{"compound": "yttrium monocarbide(010) slab", "space_group": "C2/m, #12", "system": "7.0 Å thick layer", "method": "SevenNet-l3i5 (machine-learned potential)", "surface formation energy [J/m^2]": 0.95}
{"compound": "W2MoGe3Si3", "space_group": "I4mm", "system": "(110) surface, 4.6 Å film", "method": "r²SCAN", "D(E) averaged from about 0.2 eV below to about 0.2 eV above EF [states/eV per atom]": 0.524}